gas-phase dissociation HNEtMe → CH2NHMe + CH3, parent molecule: ethylmethylamine; CCSD(T)//ωB97X-D3(BJ) (remark: not checked against measurements); bond dissociation energy at 0 K: 3.46 eV
gas-phase dissociation GaMeBr → GaBr + CH3; ωB97M-V//ωB97X-D3(BJ) (remark: not checked against measurements); bond dissociation energy at 0 K: 0.84 eV
the gas-phase dissociation HfCl4(CO) → HfCl3(CO) + Cl; PBE0-D3(BJ)//ωB97X-D3(BJ) (remark: not checked against measurements); bond dissociation energy at 0 K: 4.47 eV
the gas-phase dissociation Rh(C2H4)(CO) → Rh(C2H4) + CO; PBE0-D3(BJ)//ωB97X-D3(BJ) (remark: not checked against measurements); bond dissociation energy at 0 K: 1.87 eV
gas-phase dissociation AlMe2I → AlMe2 + I; CCSD(T)//ωB97X-D3(BJ) (remark: not checked against measurements); bond dissociation energy at 0 K: 3.74 eV
gas-phase dissociation W(CO)4(CNMe) → W(CO)3(CNMe) + CO, CNMe: methyl isocyanide; r2SCAN-D4//ωB97X-D3(BJ) (remark: not checked against measurements); bond dissociation energy at 0 K: 2.09 eV
gas-phase dissociation AlH2(OiPr) → AlH2 + OiPr; ωB97M-V//ωB97X-D3(BJ) (remark: not checked against measurements); bond dissociation energy at 0 K: 5.04 eV
gas-phase bond fission of MoO₂ClI yielding MoOClI + O; CCSD(T)//ωB97X-D3(BJ) (remark: not checked against measurements; some of this molecule's thresholds have a large triples correction); bond dissociation energy at 0 K: 6.14 eV
gas-phase bond fission of SbCl₅ yielding SbCl₄ + Cl; PBE0-D3(BJ)//ωB97X-D3(BJ) (remark: not checked against measurements); bond dissociation energy at 0 K: 2.32 eV
the gas-phase dissociation GeMe3(NCO) → GeMe3 + NCO; r2SCAN-D4//ωB97X-D3(BJ) (remark: not checked against measurements); bond dissociation energy at 0 K: 4.37 eV
reaction HBr(g) → Br(g) + H(g); PBE0-D3(BJ)//ωB97X-D3(BJ) (remark: not checked against measurements); bond dissociation energy at 0 K: 3.62 eV
the gas-phase dissociation TaH2Cl → TaHCl + H; ωB97M-V//ωB97X-D3(BJ) (remark: not checked against measurements; a ground state's spin is unsure); bond dissociation energy at 0 K: 3.27 eV
reaction NiF(g) → Ni(g) + F(g); PBE0-D3(BJ)//ωB97X-D3(BJ) (remark: not checked against measurements); bond dissociation energy at 0 K: 4.15 eV
gas-phase dissociation HfCl3(acac) → HfCl3 + acac, acac: acetylacetonato; ωB97M-V//ωB97X-D3(BJ) (remark: not checked against measurements); bond dissociation energy at 0 K: 5.59 eV
the gas-phase dissociation PdH → Pd + H; B2GP-PLYP-D3(BJ)//ωB97X-D3(BJ) (remark: not checked against measurements); bond dissociation energy at 0 K: 2.14 eV
gas-phase bond fission of C₂F₅I yielding C₂F₅ + I, parent molecule: pentafluoroiodoethane; CCSD(T)//ωB97X-D3(BJ) (remark: not checked against measurements); bond dissociation energy at 0 K: 2.21 eV
gas-phase dissociation RhCp(C2H4)(CO) → RhCp(CO) + C2H4; ωB97M-V//ωB97X-D3(BJ) (remark: not checked against measurements; a ground state's spin is unsure); bond dissociation energy at 0 K: 1.89 eV
gas-phase bond fission of NFBr yielding NF + Br; CCSD(T)//ωB97X-D3(BJ) (remark: not checked against measurements); bond dissociation energy at 0 K: 1.41 eV
vapor-phase CF₃CHFCHF₂ splitting into neutral CF₃CHF and CHF₂ fragments, parent molecule: 1,1,1,2,3,3-hexafluoropropane; B2GP-PLYP-D3(BJ)//ωB97X-D3(BJ) (remark: not checked against measurements); bond dissociation energy at 0 K: 3.78 eV
the gas-phase dissociation GaMe(OiPr) → GaMe + OiPr; r2SCAN-D4//ωB97X-D3(BJ) (remark: not checked against measurements); bond dissociation energy at 0 K: 2.44 eV
vapor-phase BCl(NH₂)₂ splitting into neutral BCl(NH₂) and NH₂ fragments; CCSD(T)//ωB97X-D3(BJ) (remark: not checked against measurements); bond dissociation energy at 0 K: 5.47 eV
the gas-phase dissociation C2F5CH2OH → CF3CF2CH2 + OH, parent molecule: 2,2,3,3,3-pentafluoro-1-propanol; B2GP-PLYP-D3(BJ)//ωB97X-D3(BJ) (remark: not checked against measurements); bond dissociation energy at 0 K: 3.88 eV
gas-phase bond fission of YCl₃(PH₃) yielding YCl₂(PH₃) + Cl; r2SCAN-D4//ωB97X-D3(BJ) (remark: not checked against measurements); bond dissociation energy at 0 K: 5.59 eV
gas-phase dissociation Te(tBu) → Te + tBu; ωB97M-V//ωB97X-D3(BJ) (remark: not checked against measurements); bond dissociation energy at 0 K: 1.98 eV
gas-phase dissociation Hhfac → CF3C(OH)CC(O)CF3 + H, parent molecule: hexafluoroacetylacetone (enol); ωB97M-V//ωB97X-D3(BJ) (remark: not checked against measurements); bond dissociation energy at 0 K: 5.13 eV
gas-phase dissociation Hf(OMe)4(AsH3) → Hf(OMe)4 + AsH3; ωB97M-V//ωB97X-D3(BJ) (remark: not checked against measurements); bond dissociation energy at 0 K: 0.06 eV
the gas-phase dissociation Hdmap → CH2NMe2 + CH3CHOH, parent molecule: 1-dimethylamino-2-propanol; CCSD(T)//ωB97X-D3(BJ) (remark: not checked against measurements); bond dissociation energy at 0 K: 3.44 eV
gas-phase bond fission of WF₅Cl yielding WF₄Cl + F; r2SCAN-D4//ωB97X-D3(BJ) (remark: not checked against measurements); bond dissociation energy at 0 K: 5.05 eV
gas-phase dissociation GaEtCl2 → GaEtCl + Cl; CCSD(T)//ωB97X-D3(BJ) (remark: not checked against measurements); bond dissociation energy at 0 K: 4.39 eV
the gas-phase dissociation Ni(CO)3(PF3) → Ni(CO)2(PF3) + CO; r2SCAN-D4//ωB97X-D3(BJ) (remark: not checked against measurements); bond dissociation energy at 0 K: 1.55 eV
the gas-phase dissociation MoHCl → MoCl + H; B2GP-PLYP-D3(BJ)//ωB97X-D3(BJ) (remark: not checked against measurements); bond dissociation energy at 0 K: 2.40 eV
gas-phase dissociation SH(NEt2) → SH + NEt2; B2GP-PLYP-D3(BJ)//ωB97X-D3(BJ) (remark: not checked against measurements); bond dissociation energy at 0 K: 2.43 eV